Q: What does RPBE on r²SCAN+rVV10 geometries give for a wurtzite-type Al0.67Sc0.33N(0001) capacitor with Ti-terminated TiN(111) electrodes at zero bias (8 cation planes thick, ordered alloy with zigzag chains of the rarer cation, rock-salt TiN strained to fit the film, single domain, with Si in place of all the outermost cations at its top interface) (remark: not checked against measurements; the electrode is strained by up to 5.6%; an interface reacted; carriers spilled into the film in r2SCAN+rVV10, so barriers and fields reflect a pinned band edge, not the interface)?
A: The difference in average electron barrier height of the two interfaces (polarization up minus down) is 0.47 eV.

Q: What does TASK on r²SCAN+rVV10 geometries give for a shorted capacitor of polar (Pca21) ZrO2 (001) between Mo(110) electrodes (8 cation planes thick, bcc Mo strained to fit the film, abrupt single-domain model, polarization counted from cubic fluorite, with 1/2 O removed and 1/2 F added for each outermost cation at its top interface) (remark: not checked against measurements)?
A: The difference in average electron barrier height of the two interfaces (polarization up minus down) is 0.17 eV.

Q: What does r²SCAN+rVV10 give for a wurtzite AlN(0001) capacitor with Ru(0001) electrodes under short-circuit boundary conditions (8 cation planes thick, hcp Ru strained to fit the film, abrupt single-domain model, with 1 N added for each outermost cation at its top interface) (remark: not checked against measurements)?
A: The difference in average electron barrier height of the two interfaces (polarization up minus down) is -0.09 eV, the energy of the up-polarized state relative to the down-polarized state is -3.39 J/m² and the bias VTE on the top electrode for degenerate ±P states (linear approximation) is 1.26 V.

Task: estimate the TASK on r²SCAN+rVV10 geometries result for a short-circuited Rh(111)/Hf0.5Zr0.5O2(111)/Rh(111) capacitor with the film in the ferroelectric Pca2_1 phase (6 cation planes thick, ordered alloy, fcc Rh strained to fit the film, abrupt single-domain model, polarization counted from cubic fluorite, with 1/2 N added for each outermost cation at its top interface) (remark: not checked against measurements).
Answer: difference in average electron barrier height of the two interfaces (polarization up minus down) -0.20 eV

Q: What does LDA on r²SCAN+rVV10 geometries give for an MFM capacitor at V = 0 (film: Pca21 Hf0.5Zr0.5O2 (001), both electrodes: TiN (111) with Ti termination) (8 cation planes thick, ordered alloy, rock-salt TiN strained to fit the film, abrupt single-domain model, polarization counted from cubic fluorite, with 1/2 O added for each outermost cation at its top interface) (remark: not checked against measurements; electrons in the film probably pin an interface's barrier)?
A: The difference in average electron barrier height of the two interfaces (polarization up minus down) is 0.08 eV.

Q: What does TASK on r²SCAN+rVV10 geometries give for a shorted capacitor of polar (Pca21) Hf0.5Zr0.5O2 (001) between W(110) electrodes (8 cation planes thick, ordered alloy, bcc W strained to fit the film, abrupt single-domain model, polarization counted from cubic fluorite, with Ta in place of the metal of the electrode's first plane at its top interface) (remark: not checked against measurements)?
A: The difference in average electron barrier height of the two interfaces (polarization up minus down) is -0.27 eV.

Task: estimate the PBEsol on r²SCAN+rVV10 geometries result for a shorted MIM capacitor with a wurtzite Al0.67Sc0.33N(0001) dielectric and Pt(111) electrodes (8 cation planes thick, ordered alloy with zigzag chains of the rarer cation, fcc Pt strained to fit the film, abrupt single-domain model, with Hf in place of all the outermost cations at its top interface) (remark: not checked against measurements).
Answer: difference in average electron barrier height of the two interfaces (polarization up minus down) -0.85 eV and energy of the up-polarized state relative to the down-polarized state -0.88 J/m²

Task: estimate the PBEsol on r²SCAN+rVV10 geometries result for a shorted capacitor of polar (Pca21) Hf0.5Zr0.5O2 (001) on Ti-ended TiN(111) and under Au(111) (8 cation planes thick, ordered alloy, rock-salt TiN and fcc Au strained to fit the film, abrupt single-domain model, polarization counted from cubic fluorite) (remark: not checked against measurements; an electrode reconstructed).
Answer: difference in average electron barrier height of the two interfaces (polarization up minus down) 0.91 eV and energy of the up-polarized state relative to the down-polarized state -1.62 J/m²